Simulation summary

According to r2SCAN meta-GGA, SrNiIn4 in Cmcm, #63 has a density of 7.14 g/cm³, an energy above competing phases of 16 meV/atom, a cohesive energy of 3.07 eV/atom and a states at Fermi level of 0.37 per eV per atom. According to r²SCAN+rVV10, Cs2AgTaTe4 in Fddd has a density of 5.50 g/cm³, an energy above competing phases of -16 meV/atom and a cohesive energy of 3.68 eV/atom. At the r²SCAN+U level, alpha-BiFeO3 shows a density of 8.29 g/cm³ and an energy above competing phases of 4 meV/atom. Experimentally, it has a density of 8.37 g/cm³. According to r2SCAN meta-GGA, Ba2S in P4/nmm, #129 has a density of 3.84 g/cm³, a cohesive energy of 3.90 eV/atom and a states at Fermi level of 0.81 per eV per atom. At the r2SCAN meta-GGA level, ScAgSn in Ima2, #46 shows a density of 7.06 g/cm³, an energy above competing phases of 9 meV/atom, a cohesive energy of 3.86 eV/atom and a states at Fermi level of 0.19 per eV per atom. At the r²SCAN+rVV10 level, Rb2TeO4 in P2_1/c, #14 shows a density of 4.76 g/cm³, an energy above competing phases of -44 meV/atom and a cohesive energy of 3.80 eV/atom. At the r2SCAN meta-GGA level, Ca6MnO8 in Fm-3m shows a density of 3.42 g/cm³, an energy above competing phases of 24 meV/atom and a cohesive energy of 5.57 eV/atom. According to r2SCAN meta-GGA, TaMnSi in P-62m, #189 has a density of 10.40 g/cm³, an energy above competing phases of 24 meV/atom, a cohesive energy of 5.84 eV/atom and a states at Fermi level of 0.50 per eV per atom. At the r2SCAN meta-GGA level, Nb2B3 in Cmcm, #63 shows a density of 7.19 g/cm³, an energy above competing phases of -7 meV/atom, a cohesive energy of 7.11 eV/atom and a states at Fermi level of 0.27 per eV per atom. According to r²SCAN+rVV10, LiNO3 in R-3c has a density of 2.48 g/cm³, an energy above competing phases of -278 meV/atom and a cohesive energy of 4.08 eV/atom. In experiments on it, the density is 2.3658 g/cm³ (293 K). At the r²SCAN+rVV10 level, La2ZnO4 in Pnma shows a density of 5.68 g/cm³, an energy above competing phases of 56 meV/atom and a cohesive energy of 6.17 eV/atom. At the r²SCAN+rVV10 level, La2InTe in P4/mmm, #123 shows a density of 7.02 g/cm³, an energy above competing phases of 150 meV/atom, a cohesive energy of 4.51 eV/atom and a states at Fermi level of 0.72 per eV per atom. According to r2SCAN meta-GGA, Ba4ZnO in Cmcm has a density of 3.87 g/cm³, an energy above competing phases of 53 meV/atom, a cohesive energy of 3.03 eV/atom and a states at Fermi level of 0.52 per eV per atom. At the r²SCAN+rVV10 level, NbVO5 in Pnma shows a density of 3.24 g/cm³, an energy above competing phases of 19 meV/atom and a cohesive energy of 6.43 eV/atom. At the r2SCAN meta-GGA level, ordered Ba0.5Sr0.5Ga2 in P6/mmm, #191 shows a density of 5.12 g/cm³, an energy above competing phases of 2 meV/atom, a cohesive energy of 3.12 eV/atom and a states at Fermi level of 0.50 per eV per atom. At the r²SCAN+rVV10 level, Ag2CdSiTeS3 in Cm, #8 shows a density of 5.07 g/cm³, an energy above competing phases of 79 meV/atom and a cohesive energy of 3.47 eV/atom. At the r2SCAN meta-GGA level, Rb2Ce3O6 in C2/m shows a density of 5.07 g/cm³, an energy above competing phases of 18 meV/atom, a cohesive energy of 5.84 eV/atom and a states at Fermi level of 0.98 per eV per atom. According to r2SCAN meta-GGA, GaSiO3 in P1, #1 has a density of 3.25 g/cm³, an energy above competing phases of 113 meV/atom and a cohesive energy of 5.61 eV/atom. According to r²SCAN+U, Gd3CuO6 in P-1, #2 has a density of 7.84 g/cm³ and an energy above competing phases of 27 meV/atom. According to r2SCAN meta-GGA, KNb6Se8 in P-3, #147 has a density of 6.51 g/cm³, an energy above competing phases of -2 meV/atom, a cohesive energy of 5.06 eV/atom and a states at Fermi level of 0.15 per eV per atom. At the r2SCAN meta-GGA level, DySc2Bi in Cmcm shows a density of 7.24 g/cm³, an energy above competing phases of 8 meV/atom and a states at Fermi level of 0.57 per eV per atom. According to r²SCAN+rVV10, Cu2MgSiSe3S in Pmn2_1, #31 (spin-paired calculation) has a density of 4.47 g/cm³ and a cohesive energy of 3.94 eV/atom. At the r²SCAN+rVV10 level, La3Sb2Te in Immm, #71 shows a density of 6.33 g/cm³, an energy above competing phases of -4 meV/atom, a cohesive energy of 5.14 eV/atom and a states at Fermi level of 0.35 per eV per atom. According to r2SCAN meta-GGA, ZrTiCo in Imma, #74 has a density of 6.80 g/cm³, an energy above competing phases of 62 meV/atom, a cohesive energy of 5.24 eV/atom and a states at Fermi level of 0.71 per eV per atom. According to r2SCAN meta-GGA, Fe2P-type Pd2Si has a density of 9.45 g/cm³, an energy above competing phases of -102 meV/atom, a cohesive energy of 4.97 eV/atom and a states at Fermi level of 0.19 per eV per atom. Experimentally, it has a density of 9.589 g/cm³ (Fe2P type, X-ray density). According to r2SCAN meta-GGA, ZrIrAl5 in P4/mmm, #123 has a density of 5.85 g/cm³, an energy above competing phases of 18 meV/atom and a states at Fermi level of 0.31 per eV per atom. At the r2SCAN meta-GGA level, Fe3Ge in Fm-3m shows a density of 8.38 g/cm³, an energy above competing phases of 65 meV/atom, a cohesive energy of 4.48 eV/atom and a states at Fermi level of 0.71 per eV per atom. According to r2SCAN meta-GGA, beta-RuP4 in P-1 has a density of 4.79 g/cm³, an energy above competing phases of -45 meV/atom and a cohesive energy of 4.50 eV/atom. Measurements on RuP4 (P-1) find a density of 4.84 g/cm³ (h (triclinic), 298 K, X-ray density). According to r²SCAN+rVV10, La4Ir2I3 in P-3m1, #164 has a density of 7.36 g/cm³, an energy above competing phases of 39 meV/atom, a cohesive energy of 5.33 eV/atom and a states at Fermi level of 0.59 per eV per atom. According to r2SCAN meta-GGA, Pd6Ag3Ge in P21/m has a density of 10.98 g/cm³, an energy above competing phases of 19 meV/atom, a cohesive energy of 3.91 eV/atom and a states at Fermi level of 0.38 per eV per atom. According to r2SCAN meta-GGA, Ti4SnN3 in P6_3/mmc, #194 has a density of 6.19 g/cm³, an energy above competing phases of 21 meV/atom, a cohesive energy of 6.09 eV/atom and a states at Fermi level of 0.50 per eV per atom. At the r²SCAN+rVV10 level, YBiSn2O7 in Imma, #74 shows a density of 7.46 g/cm³, an energy above competing phases of 6 meV/atom and a cohesive energy of 5.38 eV/atom.